Simulation summary

[r2SCAN-D4//ωB97X-D3(BJ)] gas-phase ion-pair dissociation e⁻ + TiBr2 → TiBr⁺ + Br⁻ + e⁻ (remark: not checked against measurements; an electronic state is unsure): thermochemical threshold at 0 K = 8.07 eV
[CCSD(T)//ωB97X-D3(BJ)] gas-phase dissociative electron attachment e⁻ + CH3CF=CH2 → CH2=CF⁻ + CH3, parent molecule: 2-fluoropropene (remark: not checked against measurements): thermochemical threshold at 0 K = 3.00 eV
[CCSD(T)//ωB97X-D3(BJ)] the gas-phase dissociative electron attachment e⁻ + InH2Cl → InHCl⁻ + H (remark: not checked against measurements): thermochemical threshold at 0 K = 0.70 eV
[ωB97M-V//ωB97X-D3(BJ)] the gas-phase dissociative ionization e⁻ + AlH2(NH3) → AlH2⁺ + NH3 + 2 e⁻ (remark: not checked against measurements): thermochemical threshold at 0 K = 7.89 eV
[B2GP-PLYP-D3(BJ)//ωB97X-D3(BJ)] electron-impact dissociative attachment of Ta(CF3)Cl4 gas forming Ta(CF3)Cl3 and Cl⁻ (remark: not checked against measurements): thermochemical threshold at 0 K = 0.32 eV
[ωB97M-V//ωB97X-D3(BJ)] gas-phase dissociative ionization e⁻ + BMe(AsH3) → B(AsH3)⁺ + CH3 + 2 e⁻ (remark: not checked against measurements; a ground state's spin is unsure): thermochemical threshold at 0 K = 10.51 eV
[ωB97M-V//ωB97X-D3(BJ)] gas-phase dissociative electron attachment e⁻ + Ru(allyl)Br(CO)2 → Ru(allyl)(CO)2⁻ + Br (remark: not checked against measurements): thermochemical threshold at 0 K = 0.98 eV
[r2SCAN-D4//ωB97X-D3(BJ)] Cl⁺ fragment ion production via e⁻ + AlCl2(OCH2CF3) → AlCl(OCH2CF3) + Cl⁺ + 2e⁻ in the gas phase (remark: not checked against measurements): thermochemical threshold at 0 K = 18.08 eV
[PBE0-D3(BJ)//ωB97X-D3(BJ)] gas-phase dissociative ionization e⁻ + GeMe3(CH2tBu) → GeMe3 + CH2tBu⁺ (rearranged) + 2 e⁻ (remark: not checked against measurements): thermochemical threshold at 0 K = 9.60 eV
[PBE0-D3(BJ)//ωB97X-D3(BJ)] gas-phase ion-pair formation e⁻ + C3H8 → nPr⁺ (rearranged) + H⁻ + e⁻, parent molecule: propane (remark: not checked against measurements): thermochemical threshold at 0 K = 10.75 eV
[r2SCAN-D4//ωB97X-D3(BJ)] dipolar dissociation (DD) channel e⁻ + AlH(OH) → [OH]⁻ + [AlH]⁺ + e⁻ (gas phase) (remark: not checked against measurements): thermochemical threshold at 0 K = 10.65 eV
[PBE0-D3(BJ)//ωB97X-D3(BJ)] Ag⁻ production from gas-phase AgO by electron attachment with O atom loss (remark: not checked against measurements): thermochemical threshold at 0 K = 0.79 eV